We ran r²SCAN, harmonic on orthorhombic TlCu₂SbS₄ (Ama2, #40) (element: Tl) and found that its one-dimensional root-mean-square displacement of thallium at 298 K from r2SCAN is 0.172 Å.